Calculated properties

| Compound | Space group | Theory | Result |
|---|---|---|---|
| In2VO5 | Cmcm | r2SCAN+U shifted to the HSE06 gap | refractive index n along [100] at λ = 589 nm 2.16; refractive index along the b axis at 589 nm 2.10; real part of the refractive index for E ∥ c at 589 nm 2.09 |
| Ag2HgGeS4 | Pc | r2SCAN shifted to the HSE06 gap | n (λ = 589 nm, E nearly ⊥ ab) 2.79; refractive index along the b axis at 589 nm 2.81; n(589 nm) at 6° from the a axis 2.91 |
| Nb3O5 | Cc | r2SCAN shifted to the HSE06 gap | n(589 nm) at 5° from c 2.29; refractive index at 589 nm for light polarized almost perpendicular to the bc plane 2.97; refractive index along the b axis at 589 nm 3.61 |
| ordered AlTeI0.5Br0.5 | Cm | r2SCAN+rVV10 shifted to the HSE06 gap | real part of the refractive index for E ∥ c at 589 nm 2.26; refractive index n along [100] at λ = 589 nm 2.30; refractive index along the b axis at 589 nm 2.39 |
| SiSb | C2/m | r2SCAN+rVV10 shifted to the HSE06 gap | n(589 nm) at 12° from the a axis 4.21; n(589 nm) at 27° from c 4.32; refractive index along the b axis at 589 nm 4.52 |
| C3H14N2O11S2U | P-1 | r2SCAN+rVV10 shifted to the HSE06 gap | refractive index at 589 nm in a direction 17° from the b axis 1.64; n(589 nm) at 22° from c 1.67; n(589 nm) at 37° from the a axis 1.71 |
| Mg2MnO4 | Cmmm | r2SCAN+U shifted to the HSE06 gap | refractive index n along [100] at λ = 589 nm 1.98; refractive index along the b axis at 589 nm 2.07; real part of the refractive index for E ∥ c at 589 nm 2.22 |
| LaRhF7 | P21/c | r2SCAN shifted to the HSE06 gap | n(589 nm) at 28° from c 1.67; refractive index along the b axis at 589 nm 1.72; n(589 nm) at 57° from the a axis 1.82 |
| FrTlO | C2/m | r2SCAN+rVV10 shifted to the HSE06 gap | n (λ = 589 nm, E nearly ⊥ ab) 2.42; refractive index along the b axis at 589 nm 2.47; n(589 nm) at 8° from the a axis 2.48 |
| K2PbUSe4 | P2/m | r2SCAN+rVV10 shifted to the HSE06 gap | n (λ = 589 nm, E nearly ⊥ ab) 2.34; n(589 nm) at 5° from the a axis 2.63; refractive index along the b axis at 589 nm 2.67 |
| LiInSn2Cl6 | R3 | r2SCAN+rVV10 shifted to the HSE06 gap | real part of the refractive index at 589 nm with the electric field perpendicular to c 2.18; real part of the refractive index for E ∥ c at 589 nm 2.21 |
| FrSbO3 | R-3 | r2SCAN+rVV10 shifted to the HSE06 gap | real part of the refractive index at 589 nm with the electric field perpendicular to c 1.77; real part of the refractive index for E ∥ c at 589 nm 1.78 |